formula, case, functional, remark, adsorption energy (negative if bound) [eV]
SiCl4 adsorbed on β-Si3N4(0001) with 6.0 Cl and 6.0 NH per nm², "coverage 0.67 per nm², intact", ωB97M-V//r2SCAN+rVV10, not checked against measurements, -0.36